a single Ru adatom on Cu(111) with Ge in a quarter of its top layer by r2SCAN+rVV10 (remark: functionals disagree on its spin; the added element's arrangement is assumed) -> exchange-reaction energy with a surface atom -2.115 eV
H-terminated Si(110) (one H per top-layer Si atom), reaction Si-H* + Si2H6 → Si-SiH3* + SiH4, surface cell area 1.25 nm², p = 10 Pa by transition-state theory on HSE06-D3(BJ)//r2SCAN+rVV10 (remark: r2SCAN+rVV10 missed its lab check on sticking probabilities) -> log10 of the net rate per site in s⁻¹ at 150 °C, for this reaction in the absence of competing ones -23.1, log10 of the net rate per site in s⁻¹ at 250 °C, for this reaction in the absence of competing ones -18.5, log10 of the net rate per site in s⁻¹ at 350 °C, for this reaction in the absence of competing ones -15.4, log10 of the net rate per site in s⁻¹ at 450 °C, for this reaction in the absence of competing ones -13.1
gaseous 4-FC6H4NH2, name: 4-fluoroaniline by PBE0-D3(BJ)//ωB97X-D3(BJ) -> vertical ionization potential 7.89 eV, IE_ad 7.50 eV
reaction Ru(C2H5)Cp(CO)2* → Ru(cyclo[CCHCHCHCH])(C2H5)(CO)2* + H* on Ru(10-11) by RPBE//rev-vdW-DF2 (remark: this method puts whole depositions too far uphill; a ligand is bound by another atom than usual; a pose with a barely broken bond is lower) -> reaction energy relative to isolated adsorbed species, without coadsorbate interactions -1.09 eV